The (101) facet of Mg<sub>8</sub>Pd (I4/mmm) (terminated by a half-occupied layer of Mg<sub>2</sub>Pd over 3 Mg) was studied in r2SCAN, where its γ<sub>surf</sub> equals 0.9 J m⁻².